A (010)-oriented surface of ordered In<sub>0.5</sub>Al<sub>0.5</sub>P<sub>0.25</sub>Sb<sub>0.75</sub> [Cm] (film thickness 6.6 Å) was studied in BEEF-vdW, where its ionization energy equals 5.18 eV.
The (110) surface of zinc-blende CdSe [F-43m] (10.8 Å film) was studied in LDA, where its ionization energy equals 5.85 eV. As measured, CdSe (wurtzite, P63mc) has an ionisation energy of 6.62 eV ((110) face, photothreshold).